An As-on-O substitution in wurtzite zinc oxide (charge state q = 0, spin S = 1/2) was studied in r²SCAN, where its As off-site displacement Δr equals 0.06 Å.